ThUPt2 [Pmmn], interstitial H by r2SCAN meta-GGA => H binding energy (one added atom) 0.33 eV, change in cell volume induced by one extra hydrogen atom -1.8 Å3, H-induced change in net cell magnetic moment (one atom added) 0.62 μ_B
WIrSi [Pnma], point defect Hᵢ by r2SCAN meta-GGA => H binding energy (one added atom) -0.83 eV, change in cell volume induced by one extra hydrogen atom 1.7 Å3, H-induced change in net cell magnetic moment (one atom added) 1.46 μ_B
ordered Zr₀.₅Ti₀.₅N [R3̄m], point defect Hᵢ by r2SCAN meta-GGA => H binding energy (one added atom) -1.69 eV, change in cell volume induced by one extra hydrogen atom 2.8 Å3, H-induced change in net cell magnetic moment (one atom added) 0.00 μ_B
HfTaMo2C4 [Pnnm], interstitial H by r2SCAN meta-GGA => H binding energy (one added atom) -2.00 eV, change in cell volume induced by one extra hydrogen atom 2.6 Å3, H-induced change in net cell magnetic moment (one atom added) 0.00 μ_B
Nb6Ni8Sn9 [F-43m], interstitial H by r2SCAN meta-GGA => H binding energy (one added atom) -0.64 eV, change in cell volume induced by one extra hydrogen atom 2.9 Å3, H-induced change in net cell magnetic moment (one atom added) 0.00 μ_B
FeNi₂Rh [P4/mmm], point defect Hᵢ by r2SCAN meta-GGA => H binding energy (one added atom) 0.06 eV, change in cell volume induced by one extra hydrogen atom 2.4 Å3, H-induced change in net cell magnetic moment (one atom added) 0.29 μ_B, net magnetic moment reduction caused by one added H atom -0.29 μ_B
LiScTe₂ [P3m1], point defect Hᵢ by r2SCAN meta-GGA => H binding energy (one added atom) -1.44 eV, change in cell volume induced by one extra hydrogen atom 2.9 Å3, H-induced change in net cell magnetic moment (one atom added) 1 μ_B
Pd3PtAs8 [P21/c], interstitial H by r2SCAN+rVV10 => H binding energy (one added atom) -0.98 eV, change in cell volume induced by one extra hydrogen atom 8.1 Å3, H-induced change in net cell magnetic moment (one atom added) 0.00 μ_B
TaGeSi [P6₁22], point defect Hᵢ by r2SCAN meta-GGA => H binding energy (one added atom) -0.95 eV, change in cell volume induced by one extra hydrogen atom 3.5 Å3, H-induced change in net cell magnetic moment (one atom added) 0.00 μ_B
ordered HfGe₀.₅Si₁.₅ [C2], point defect Hᵢ by r2SCAN meta-GGA => H binding energy (one added atom) -0.44 eV, change in cell volume induced by one extra hydrogen atom 3.2 Å3, H-induced change in net cell magnetic moment (one atom added) 0.00 μ_B
TaWTcC₂N [Amm2], point defect Hᵢ by r2SCAN meta-GGA => H binding energy (one added atom) -1.27 eV, change in cell volume induced by one extra hydrogen atom 2.6 Å3, H-induced change in net cell magnetic moment (one atom added) 0.00 μ_B
La₄Ti₂₆N₃₉ [P1], point defect Hᵢ by r2SCAN meta-GGA => H binding energy (one added atom) 0.86 eV, change in cell volume induced by one extra hydrogen atom -0.2 Å3, H-induced change in net cell magnetic moment (one atom added) 1 μ_B
Ni₂Pd₄Pt₃ [I4/mmm], point defect Hᵢ by r2SCAN meta-GGA => H binding energy (one added atom) 0.08 eV, change in cell volume induced by one extra hydrogen atom 3.6 Å3, H-induced change in net cell magnetic moment (one atom added) -1.2 μ_B, net magnetic moment reduction caused by one added H atom 1.20 μ_B
PdIn₃ [Pnma], point defect Hᵢ by r2SCAN meta-GGA => H binding energy (one added atom) -0.71 eV, change in cell volume induced by one extra hydrogen atom 7.2 Å3, H-induced change in net cell magnetic moment (one atom added) 0.00 μ_B
Y₂AlCrO₆ [P2₁/c], point defect Hᵢ by r2SCAN+U => H binding energy (one added atom) -2.56 eV, change in cell volume induced by one extra hydrogen atom 9.8 Å3, H-induced change in net cell magnetic moment (one atom added) 1 μ_B
Mg₄Co₇Ge [Amm2], point defect Hᵢ by r2SCAN meta-GGA => H binding energy (one added atom) -0.06 eV, change in cell volume induced by one extra hydrogen atom 2.1 Å3, H-induced change in net cell magnetic moment (one atom added) -0.63 μ_B, net magnetic moment reduction caused by one added H atom 0.63 μ_B
TiWC₂ [P6₃/mmc], point defect Hᵢ by r2SCAN meta-GGA (remark: in a cell of 24 atoms) => H binding energy (one added atom) -1.53 eV, change in cell volume induced by one extra hydrogen atom 2.5 Å3
half-Heusler HfCoSb [F4̄3m], point defect Hᵢ by r2SCAN+rVV10 => H binding energy (one added atom) -1.27 eV, change in cell volume induced by one extra hydrogen atom 3.6 Å3, H-induced change in net cell magnetic moment (one atom added) 0.89 μ_B
Ti₄TaN₄ [I4/m], point defect Hᵢ by r2SCAN meta-GGA (remark: in a cell of 18 atoms) => H binding energy (one added atom) 0.48 eV, change in cell volume induced by one extra hydrogen atom 0.2 Å3
TiFeCo₂ [P4/mmm], point defect Hᵢ by r2SCAN meta-GGA => H binding energy (one added atom) 0.02 eV, change in cell volume induced by one extra hydrogen atom 2.5 Å3, H-induced change in net cell magnetic moment (one atom added) 0.83 μ_B, net magnetic moment reduction caused by one added H atom -0.83 μ_B
ZnBeTe₂ [I4̄2d], point defect Hᵢ by r2SCAN+rVV10 => H binding energy (one added atom) -2.04 eV, change in cell volume induced by one extra hydrogen atom 4.5 Å3, H-induced change in net cell magnetic moment (one atom added) 0.00 μ_B
LiMnPO₄ [Pnma], point defect Hᵢ by r2SCAN+U => H binding energy (one added atom) -2.05 eV, change in cell volume induced by one extra hydrogen atom 2.5 Å3, H-induced change in net cell magnetic moment (one atom added) 1 μ_B
HfTaB₄ [Immm], point defect Hᵢ by r2SCAN meta-GGA => H binding energy (one added atom) -2.34 eV, change in cell volume induced by one extra hydrogen atom 2.8 Å3, H-induced change in net cell magnetic moment (one atom added) 0.00 μ_B
NbW2C3 [P-62m], interstitial H by r2SCAN meta-GGA => H binding energy (one added atom) -0.05 eV, change in cell volume induced by one extra hydrogen atom 2.2 Å3, H-induced change in net cell magnetic moment (one atom added) 0.00 μ_B